First-principles data

Compound	Space group	Theory	Formation enthalpy [eV atom⁻¹]
trigonal Cs₃BaCa₂Cl₉	P3̄m1, #164	r2SCAN+rVV10	-2.67
K3Mg2NiF9	P-3m1	r2SCAN+U	-3.28
Zr6Fe16Si7	I4/mmm	r²SCAN	-0.41
orthorhombic K₃NaTe₂	Ibam, #72	r2SCAN+rVV10	-1.17
monoclinic Y₃Ni₄In₂	C2/m, #12	r²SCAN	-0.43
cubic Hf₂Rh₆C	Fm3̄m, #225	r²SCAN	-0.76
monoclinic K₂GeSe₃	C2/m, #12	r2SCAN+rVV10	-1.00
Ca2Rh2Cd	Immm	r²SCAN	-0.43
orthorhombic Y₄ScAg₃	Pmmm, #47	r²SCAN	-0.17
tetragonal LaPt₂In₇	I4/mmm, #139	r²SCAN	-0.62
monoclinic Sr₆In₃Al	P2₁/m, #11	r²SCAN	-0.36
cubic NiIrCuGa	F4̄3m, #216	r²SCAN	-0.23
tetragonal FeNiPd₆	P4/mmm, #123	r²SCAN	-0.07
monoclinic Sr₂Ir₂GaSn₃	Cm, #8	r²SCAN	-0.60
monoclinic La₂InGa₂	C2/m, #12	r²SCAN	-0.69
hexagonal BePo	P6₃mc, #186	r2SCAN+rVV10	-0.11